compound & symmetry & system & method & remark & result \\
\hline
InGa2Al2P5 & No. 119 & -4.5% (001) biaxial strain & PBEsol & - & ε_⊥ (normal to the (001) plane) 4.320 % \\
LaAgZn2 & No. 225 & - & MS2 & - & mean density of states in a window of roughly ±0.2 eV centred on E_F 0.420 states/eV per atom; average band velocity magnitude at E_F 4.815 10⁵ m/s \\
NbRuIr2 & No. 123 & - & r²SCAN & - & calculated band-gap energy 0.00 eV \\
BaCaSr2Zn2Bi4 & No. 8 & -1.5% (001) biaxial strain & HSE06 & - & calculated minimum vertical band gap 0.281 eV \\
NbWAu8 & No. 83 & - & optB88-vdW & doubtful: it includes the strain energy of another functional's geometry & heat of formation 0.23 eV atom⁻¹ \\
FeNi3S4 & No. 215 & +3% (001) biaxial strain & PBEsol+DMFT & - & maximum dynamically screened moment of a d shell in the paramagnetic state 0.688 μB; maximum equal-time d-shell moment 1.916 μB; quasiparticle mass enhancement 1/Z 1.617 \\
C4H3N3 & Pc & +1.5% uniaxial strain along [001] & N12 & doubtful & hole effective mass (harmonic mean over directions) 7.100 mₑ \\
Ir2CoPdSi2 & P3m1 & - & HSE06 & - & net spin moment 0.32 Bohr magnetons per atom \\